Calculated properties

Sc2AlN3 (Immm, orthorhombic); MACE-MPA-0 (machine-learned potential); volume per atom 10.5 A^3/atom